Simulation summary

formula	space group	system	functional	result
InAl3AsP3	Amm2, No. 38	-	PBEsol+SOC	lowest zone-center optical phonon frequency (negative if imaginary) 52.84 cm⁻¹
YScInN3 (yttrium scandium indium nitride)	I4mm, No. 107	+1.6% (001) biaxial strain, out-of-plane dimension fixed	r2SCAN	mean NN distance 2.277 angstrom; shortest center-to-vertex distance in the Sc coordination polyhedron 2.238 angstrom; longest Sc bond length in the first coordination shell 2.395 angstrom
intermetallic Mn2NiPt9	P-3m1, No. 164	biaxially strained by +1.6% in the (0001) plane	r2SCAN	lowest zone-center optical phonon frequency (negative if imaginary) -73.61 cm⁻¹
CsRbPtH2 (cesium rubidium platinum hydride)	R3m, No. 160	-	PBEsol	bulk modulus 14 GPa
Mg3AsCl3	Pm-3m, No. 221	-	PBEsol	total (electronic + ionic) dielectric constant 18
Y3Sb2Te	P-3m1, No. 164	-	r2SCAN	cell parameter a 4.386 angstrom; c-axis lattice parameter 10.73 angstrom; ρ 5.924 g/cm^3; mean NN distance 3.070 angstrom
V3PtB4 (vanadium platinum boride)	Pmmm, No. 47	-	PBEsol	Debye temperature from elastic constants 671.2 K
Ga4PAs2Sb	R3m, No. 160	-	HSE06	E_form -0.4 eV atom⁻¹
intermetallic Zr4Ta4AgAu3	I4mm, No. 107	-	r2SCAN+D3(BJ)-ATM	E_form -0.3 eV atom⁻¹
BeZn3S4 (beryllium zinc sulfide)	P-43m, No. 215	-	PET-OMat-S (machine-learned potential)	lowest zone-center optical phonon frequency (negative if imaginary) 93.98 cm⁻¹
Ba4PbO5 (barium lead oxide)	I4, No. 79	biaxially strained by +2% in the (001) plane	r2SCAN	calculated bandgap energy 2.8 eV
In3GaP4 (indium gallium phosphide)	P-4m2, No. 115	-	HSE06	V/N 24 Å^3/atom